a mean-field microkinetic model on RPBE//rev-vdW-DF2 (worse than guessing on published processes) run on thermal ALD of Ru on Ru(0001) using Ru(Me-amd)2(CO)2 and SiH4, doses: 10 Pa for 2 s then 100 Pa for 10 s, with 5 s purges, Me-amd: N,N'-dimethylacetamidinate (remark: this model missed its lab check; the model has no sink for the precursor's carbon, so any that stays limits growth; no growth of Ru, with solid Ru2Si3 favoured; that may be false, as this functional puts deposition too far uphill) finished: net Ru growth per cycle (100 °C) = 0.00 atoms/nm², net Ru growth per cycle (200 °C) = 0.00 atoms/nm², net Ru growth per cycle (300 °C) = 0.00 atoms/nm², net Ru growth per cycle (400 °C) = 0.00 atoms/nm²